First-principles data

[r2SCAN+U] MnInF₃ [Pm3̄m, cubic]: B0 = 74 GPa
[r2SCAN+rVV10] LiAl₅As₄Se₂ [Pmc2₁, orthorhombic]: B0 = 61 GPa
[r2SCAN+rVV10] CsTa₇Mo₂N₁₀ [P6̄m2, hexagonal]: B0 = 295 GPa
[r2SCAN] PbCd₂HfO₆ [P2₁/c, monoclinic]: B0 = 169 GPa
[r2SCAN] BaPbS2 [P21/c]: B0 = 31 GPa
[r2SCAN+rVV10] Tl(IO₃)(SeO₄) [P1, triclinic]: B0 = 33 GPa
[r2SCAN] TlZr₄Te₅ [P6̄m2, hexagonal]: B0 = 66 GPa
[r2SCAN+rVV10] LiMgCd4Zn5InS12 [P2/m]: B0 = 52 GPa
[r2SCAN] AgRu(SO₄)₂ [C2/m, monoclinic]: B0 = 53 GPa
[r2SCAN] Zr₄Co₂As₅ [P3̄m1, trigonal]: B0 = 130 GPa
[r2SCAN] FeNiSi₂ [P2₁, monoclinic]: B0 = 202 GPa
[r2SCAN] InV₃O₈ [P2₁/m, monoclinic]: B0 = 24 GPa
[r2SCAN] Pd5Cd [C2/m]: B0 = 163 GPa
[r2SCAN] Mg₂Fe₃Ni₉P₇ [P6̄, hexagonal]: B0 = 155 GPa
[r2SCAN+rVV10] Bi₃SbS₆ [Pmc2₁, orthorhombic]: B0 = 34 GPa
[r2SCAN] CsZr14S12 [Cmmm]: B0 = 76 GPa